DFT results

Σ3 (111)[1-10] symmetric tilt grain boundary in fcc Cu by r2SCAN => radius of the largest sphere that contains no nucleus 1.79 Å
gaseous CuCp(NMe3), name: (cyclopentadienyl)(trimethylamine)copper by binary-encounter-Bethe (BEB) theory on Hartree-Fock orbitals with an ωB97M-V threshold (remark: not checked against measurements; its ionization threshold is unsure; Hartree-Fock's electronic state may differ from DFT's) => k_ion (Maxwellian electrons, kBT = 2 eV) 1.8e-15 m³/s, k_ion (Maxwellian electrons, kBT = 3 eV) 8.5e-15 m³/s, k_ion (Maxwellian electrons, kBT = 5 eV) 3.8e-14 m³/s, k_ion (Maxwellian electrons, kBT = 10 eV) 1.7e-13 m³/s
gas-phase dissociative electron attachment e⁻ + Se(tBu)Cl → Se(tBu)⁻ + Cl by B2GP-PLYP-D3(BJ)//ωB97X-D3(BJ) (remark: not checked against measurements) => Eth (thermochemical, 0 K) 0.83 eV
gas-phase dissociative electron attachment e⁻ + MeCN → CN⁻ + CH3, parent molecule: acetonitrile by B2GP-PLYP-D3(BJ)//ωB97X-D3(BJ) (remark: not checked against measurements) => Eth (thermochemical, 0 K) 1.38 eV